Crystal & Theory & Remark & Result \\
\hline
dissociation step *CCN → *CN + *C on the (0001) facet of Ru & harmonic transition-state theory on optB88-vdW//rev-vdW-DF2 & the same calculation in rev-vdW-DF2 missed its lab check on barriers & lg(k$_{fwd}$/s⁻¹) at 200 °C 3.0; lg(k$_{fwd}$/s⁻¹) at 300 °C 4.6; lg(k$_{fwd}$/s⁻¹) at 400 °C 5.8; log10 k$_b$ (s⁻¹ per site, unit coverages) at 300 °C -0.1 \\
splitting of MoO(CH$_3$)Cl$_3$* into co-products MoOCl$_3$* and CH$_3$* on the (111) face of molybdenum & harmonic transition-state theory on r2SCAN+rVV10//rev-vdW-DF2 & the same calculation in rev-vdW-DF2 missed its lab check on barriers; only an estimate, as no saddle converged; a reactant or product has no intact minimum; further bonds break past the saddle & lg(k$_{fwd}$/s⁻¹) at 200 °C 2.9; lg(k$_{fwd}$/s⁻¹) at 300 °C 4.9; lg(k$_{fwd}$/s⁻¹) at 400 °C 6.4 \\